DFT results

According to DD-RSH-CAM, Y on Al's site in In3AlAs4 [P-43m] (an ordered alloy) has an only thermodynamically stable charge state of 0.00 e.

At the DD-RSH-CAM level, Si_C in diamond (carbon) shows an only thermodynamically stable charge state of 0.00 e.